{"formula": "NbV₂Mo", "sg": "P4/mmm", "case": "point defect Nb_Mo⁰, 32-atom cell", "xc": "GAM", "average DOS within approximately ±0.4 eV of the Fermi level [states/eV per atom]": 1.365}
{"formula": "V₂O₅", "sg": "P2₁/c", "case": "ultrathin sheet, 2 layers", "xc": "HSE06+D3(BJ)", "E_vac − E_VBM [eV]": 9.89}
{"formula": "Al₂S₃", "sg": "Cmc2₁", "xc": "r2SCAN+D3(BJ)", "incompressibility [GPa]": 46}
{"formula": "Sr₂TiTaO₆", "sg": "Fm-3m", "case": "point defect Sr_Ti⁰, 40-atom cell", "xc": "HSE", "average DOS within approximately ±0.4 eV of the Fermi level [states/eV per atom]": 0.088}